Simulation summary

AsBi₃Zn₆ (R3̄m) by PET-MAD-S 1.6 (machine-learned potential) → heat of formation 0.16 eV atom⁻¹
AlPt₃ (Pm3̄m) by DFT (PBE) → electronic density of states near the Fermi level (within about 0.2 eV) 0.713 states/eV per atom, mean magnitude of the group velocity on the Fermi surface 3.752 10⁵ m/s
potassium fluoride (KF) (Fm3̄m) by MS2 → calculated energy band gap 6.55 eV [observed: band gap 10.9 eV (rocksalt, 80 K, direct, Γ15(3/2)-Γ1 interband threshold, optical absorption)]
SnS2, sheet, +4% uniaxial strain along a shortest lattice vector by DFT (PBE) → valence band maximum below the vacuum level 6.87 eV
Cl₄GeSr (P4/nmm) by GLLB-SC → calculated energy band gap 4.87 eV
ordered WS₀.₅Se₁.₅ (P2/m), biaxial ε∥ = -1%, (001) plane by GFN1-xTB (tight binding) → mean atomic volume 18.0 A^3/atom
Ga4AlBN6 (P3m1) by rev-vdW-DF2 → directional harmonic mean hole mass ⟨1/mh*⟩⁻¹ 0.599 m0
LaY (P3m1), shear strain of +1.5% between the [11̄00] and [112̄0] directions by r2SCAN meta-GGA (remark: doubtful) → mean magnitude of the group velocity on the Fermi surface 2.301 10⁵ m/s
ordered GaP₀.₄As₀.₄Sb₀.₂ (I4̄m2) by PBE0 → calculated energy band gap 2.00 eV
Cl₃K₂Na (I4/mmm), biaxial ε∥ = -3%, (001) plane by vdW-DF-cx → calculated minimum vertical band gap 5.293 eV
Ag₃AuIn₂ (P6̄m2) by DFT-LDA → electronic density of states near the Fermi level (within about 0.2 eV) 0.232 states/eV per atom
wurtzite cadmium telluride, +1% [11̄00] uniaxial strain by DFT (PBEsol) → lowest zone-center optical phonon frequency (negative if imaginary) 27.47 cm^-1
Ti3NbSi2Ge2 (Pmmm), at 4 GPa by r2SCAN meta-GGA → electronic density of states near the Fermi level (within about 0.2 eV) 0.526 states/eV per atom
AlFeLa₂O₆ (P4/mmm), at 12 GPa by TPSS → electronic density of states near the Fermi level (within about 0.2 eV) 0.279 states/eV per atom, spin polarisation in the vicinity of the Fermi level -59.74 %
W3TaSe3Te5 (Pm) by PBE+D3(BJ) → electronic density of states near the Fermi level (within about 0.4 eV) 0.315 states/eV per atom
Al₂InLuO₆ (Cm) by MACE-MPA-0+D3(BJ) (machine-learned potential) → modulus of rigidity (Hill average) 67.21 GPa, E_VRH 175.2 GPa, ν_VRH 0.303, longitudinal acoustic velocity (polycrystalline average) 6.276 km/s, polycrystalline shear wave velocity 3.336 km/s, elastic Debye temperature θD 483.5 K